First-principles data

HSE06 ΔSCF on r2SCAN+rVV10 geometries gives a surface Zr atom (bonded to 6 O, and to N of the adsorbate; 1.0 Å below the adsorbate-free surface's top heavy atom) beside the adsorbed product of the step O-H* + O-Hf(C5H5)(NMe2)2* → (O)2Hf(C5H5)(NMe2)* + HNMe2 (earlier: HfCp(NMe2)3 binds at O-H and loses NMe2 as HNMe2) on ZrO₂(001) (monoclinic, hydroxylated, bridging OH at 7.5 nm⁻²) (coverage 0.93 per nm²) (remark: its lab check passed, but had no case like this; its calibration, in a metal, may not carry over; the product may have lower forms; less sure for a transition metal in a compound) a core-level Zr 3d5/2 binding energy (from the vacuum level of the adsorbate-free surface, calibrated to one measured line) of 186.59 eV.